Within HSE06 on r2SCAN+rVV10 geometries, an unsupported (001) nanosheet comprising 3 cationic layers of orthorhombic Pca21-Hf0.5Zr0.5O2 (polar c axis, alternating Hf/Zr planes, 1 × (F⁻ added to the positive face, O → F on the negative face) per 26 Å² surface cell) (remark: this method missed its lab check; the k-mesh can miss a band edge) is found to have an IP (bulk VBM, P⁺ surface) of 7.54 eV and a depth of the bulk valence band maximum below the vacuum level of the negative polar face of 8.92 eV.
a free-standing (111) film of 3 cation layers cut from cubic (Fm-3m) HfO2 (bare, held to its symmetry) was studied in one-shot HSE06 on r2SCAN+rVV10 orbitals and geometries (remark: this method missed its lab check; keeps its phase only while its symmetry is held; the k-mesh can miss a band edge), where its IP (bulk VBM, average of both sides) equals 7.84 eV.
Within one-shot HSE06 on r2SCAN+rVV10 orbitals and geometries, a free-standing (-111) film of 5 cation layers cut from monoclinic (P21/c) ZrO2 (with 1 NH3 taken up on each face per 44 Å² cell) (remark: this method missed its lab check; sensitive to the arrangement of H; the k-mesh can miss a band edge) is found to have an IP (bulk VBM, average of both sides) of 6.41 eV.